With HSE06, we obtain for a (10-10)-oriented surface of hexagonal PbZnCa (P63mc) (12.2 Å film) (remark: doubtful: it includes the strain energy of another functional's geometry) a surface energy of 1.0 J/m2.
With HSE03, we obtain for ZnMoF6 (C2/m) a largest on-site spin moment of 1.748 Bohr magnetons.
With r2SCAN, we obtain for a (100)-oriented surface of monoclinic Ni5Pd2Pt2 (C2/m) (20.8 Å film) a density of states within about 0.2 eV of the Fermi energy of 1.046 states/eV per atom, a spin polarisation of the electronic states near the Fermi level of -75.04 % and a largest on-site spin moment of 1.003 Bohr magnetons.
Calculations on an ultrathin sheet of monoclinic Pt3SeS5 (Cm) (1 layer) with PET-OMat-S+D3(BJ) (machine-learned potential) yield an E_f of -0.3 eV atom⁻¹.
Calculations on Cr substituting for Al (site 2 of 2) in CaAl2O4 (P21/m) (1 in 8) with SCAN+rVV10 yield a calculated width of the largest electronic gap close to E_F of 3.697 eV and a calculated HOMO-LUMO gap of 3.697 eV.
Calculations on a (100)-oriented surface of tetragonal Ni8Pt (I4/mmm) (11.2 Å film) with HSE06 yield a calculated VBM–CBM gap of 0.0 eV.
With r2SCAN+D3(BJ), we obtain for monoclinic V2SeS3H2 (Pm) a strong optical absorption onset E_onset at 10 μm⁻¹ of 2.102 eV, a reflectivity at 589 nm of 46.66 %, an index of refraction n for 589 nm light of 5.266, an optical extinction coefficient at a wavelength of 589 nm of 0.476, an index of refraction n for 193 nm light of 1.003 and an optical extinction coefficient at a wavelength of 193 nm of 2.068.
Calculations on a neutral N-site vacancy (VN) in orthorhombic Mn2CaNAs (Cmcm) (30-atom cell) with HSE06 (remark: doubtful) yield a net μ_spin per cell of 0.000 Bohr magnetons and a largest on-site spin moment of 4.346 Bohr magnetons.
With PBEsol, we obtain for orthorhombic Ni12Co5Fe (Cmmm) a density of states within about 0.4 eV of the Fermi energy of 1.110 states/eV per atom, a spin polarisation of the electronic states near the Fermi level of -61.21 % and a largest on-site spin moment of 2.674 Bohr magnetons.
Calculations on tetragonal AlAu4Y5 (P4/mmm) with LDA yield an E_f of -0.8 eV atom⁻¹.
Calculations on monoclinic Al2Ga6P3As5 (Pm) with GW (G₀W₀@PBEsol) yield a calculated width of the largest electronic gap close to E_F of 1.657 eV and a calculated HOMO-LUMO gap of 1.657 eV.
With HSEsol+SOC, we obtain for trigonal LaGeI (P-3m1) a density of states within about 0.2 eV of the Fermi energy of 0.285 states/eV per atom.
With r2SCAN+rVV10+SOC, we obtain for an ultrathin sheet of monoclinic PtTiSe4 (C2/m) (2 layers) a calculated E_g^dir of 0.854 eV.
With r2SCAN+SOC, we obtain for a (100)-oriented surface of tetragonal Zn5Au2Ir (I4/mmm) (8.0 Å film) a density of states within about 0.2 eV of the Fermi energy of 0.273 states/eV per atom.
With PET-MAD-S 1.6 (machine-learned potential), we obtain for Te-site Sb (SbTe) in monoclinic Ga2SeTe2 (Cm) (1 in 14) a substitution energy of 1.1 eV.
With TM, we obtain for a (110)-oriented surface of half-Heusler GaLiSi (22.6 Å film) (remark: doubtful) a workfunction of 4.1 eV.